Computed values

Q: What does DFT (PBEsol) give for RbCdSbBr2Cl4 in C2?
A: The average high-frequency dielectric constant is 3.374 and the long-wavelength index of refraction (isotropic average) is 1.837.

Q: What does B1WC give for Ge2Si in I-4m2, #119 ([001]–[110] shear strain: +4.5%)?
A: The calculated band-gap energy is 0.81 eV.

Q: What does r2SCAN meta-GGA give for ScCoAl2 in P4/mmm?
A: The mean atomic volume is 15.2 Å³ per atom.

Q: What does r2SCAN meta-GGA give for CrCu5 in Cmmm (remark: not the ground state)?
A: The net magnetic moment μ is 0.68 μB/atom.

Q: What does DFT (PBEsol) give for Na2SrSiS3Se in Cm, #8?
A: The calculated band-gap energy is 2.74 eV.

Q: What does r2SCAN+rVV10 give for Sn2Ge3SeTe4 in R3m (-2.4% biaxial strain in the (11-20) plane) (remark: without LO-TO splitting)?
A: The ω_max(Γ) is 178 cm^-1.

Task: estimate the r2SCAN meta-GGA result for MgHfNiPd in Cmm2.
Answer: mean atomic volume 16.4 Å³ per atom

Task: estimate the r2SCAN+rVV10 result for Sc2Au4ZnGa in P4/mmm (on the lattice of Sc2Rh4ZnGa).
Answer: density of states N(E) averaged over approximately EF ± 0.2 eV 0.393 states/eV per atom

Task: estimate the r2SCAN meta-GGA result for Ti3Ga in Pmmn.
Answer: ρ(300 K) 67.4 micro-ohm cm

Task: estimate the GW (G0W0@r2SCAN) result for Mo3WTe8 in Imm2, #44.
Answer: calculated minimum direct energy gap 1.344 eV

Q: What does r2SCAN meta-GGA give for CuAu-type copper indium telluride?
A: The mass density is 5.928 g/cm3, the mean nearest-neighbor separation is 2.649 Å, the a is 4.416 Å, the lattice parameter c is 6.227 Å and the d_min(Cu–any atom) is 2.590 Å.
As measured, CuInTe2 (I-42d) has a density of 6.02 g/cm³ (298 K).

Q: What does LDA (VWN) give for TiSi2-type titanium digermanide?
A: The density of states N(E) averaged over approximately EF ± 0.2 eV is 0.374 states/eV per atom.

Q: What does HSE06 hybrid DFT give for TlNa2PSe4 in I-42m, #121?
A: The calculated band-gap energy is 2.83 eV.

Q: What does r2SCAN meta-GGA give for VPd3 in Pm-3m (remark: not the ground state; doubtful)?
A: The density of states N(E) averaged over approximately EF ± 0.2 eV is 0.869 states/eV per atom, the mean Fermi speed is 2.933 10⁵ m/s and the spin polarization near EF is 61.38 %.

Q: What does HSE06 hybrid DFT give for W5Ti2 in R-3m, #166 (remark: without LO-TO splitting)?
A: The ω_max(Γ) is 283 cm^-1.

Q: What does OFR2 give for Ga2Mn2YC in P4/mmm, #123 (-3% [100] uniaxial strain) (remark: doubtful: the run may have ended in a false, metastable or unconverged electronic or spin state)?
A: The net magnetic moment μ is 0.73 μB/atom.

Task: estimate the HSE06 hybrid DFT result for CuYSe2 in R-3m, #166.
Answer: mean atomic volume 29.3 Å³ per atom

Q: What does DFT (PBEsol) give for Co2RuSi3 in P4/mmm, #123?
A: The mean atomic volume is 11.1 Å³ per atom.

Q: What does r2SCAN meta-GGA give for AgPt5 in P4/mmm, #123?
A: The mean atomic volume is 15.6 Å³ per atom.

Task: estimate the r2SCAN meta-GGA result for BaB2HfO6 in R-3, #148 (+1% [11-20] uniaxial strain).
Answer: E_strain 0.762 meV atom⁻¹ and uniaxial stress (tension positive) 1.899 GPa

Q: What does HSE06 hybrid DFT give for Al4Ga2N5P in P3m1, #156 ((11-20) biaxial strain, ε = +0.75%)?
A: The calculated band-gap energy is 0.00 eV.

Q: What does optB88-vdW give for A15 V3Au in Pm-3n?
A: The calculated band-gap energy is 0.00 eV.
Measurements on it find a band gap of 0 eV (A15, a metal, no gap).

Q: What does DFT (PBEsol) give for GaAl2Lu2N5 in R-3m, #166?
A: The static dielectric constant is 38.0.

Q: What does DFT (PBEsol) give for AgPdZrMg in F-43m, #216?
A: The density of states N(E) averaged over approximately EF ± 0.2 eV is 0.773 states/eV per atom, the mean Fermi speed is 4.015 10⁵ m/s, the polycrystalline shear modulus in the Voigt-Reuss-Hill approximation is 34.23 GPa, the VRH Young's modulus is 93.67 GPa, the elastic stiffness constant C11 is 147.9 GPa and the elastic stiffness constant C12 is 103.8 GPa.

Task: estimate the HISS result for Al2Ir2LaB in P4/mmm, #123.
Answer: density of states N(E) averaged over approximately EF ± 0.2 eV 0.290 states/eV per atom

Task: estimate the DFT (PBEsol) result for Al2PdHf in P4/mmm, #123.
Answer: density of states N(E) averaged over approximately EF ± 0.2 eV 0.414 states/eV per atom, mean Fermi speed 6.138 10⁵ m/s, polycrystalline shear modulus in the Voigt-Reuss-Hill approximation 70.13 GPa, VRH Young's modulus 179.9 GPa, elastic stiffness constant C11 216.8 GPa and elastic stiffness constant C12 110.4 GPa

Task: estimate the MACE-MPA-0 (machine-learned potential) result for Ni2SrSi2 in I4/mmm, #139.
Answer: lowest Γ-point phonon frequency excluding acoustic modes (imaginary reported as negative) 96.57 cm^-1

Q: What does r2SCAN meta-GGA give for TaRbSCl4 in C2, #5 ((010) biaxial strain, ε = +1%) (remark: without LO-TO splitting)?
A: The ω_max(Γ) is 499 cm^-1.

Task: estimate the DFT-LDA result for AuSr2Sb in Fm-3m, #225.
Answer: mean atomic volume 28.1 Å³ per atom

Q: What does DFT-LDA give for AlGa4YAs6 in P3m1, #156?
A: The conduction-band effective mass is 0.08 m_e.

Q: What does HISS give for ZnCdO2 in C222, #21?
A: The calculated minimum direct energy gap is 2.283 eV.

Q: What does DFT (PBEsol) give for K2GaCoO4 in Pm?
A: The net magnetic moment μ is 0.00 μB/atom.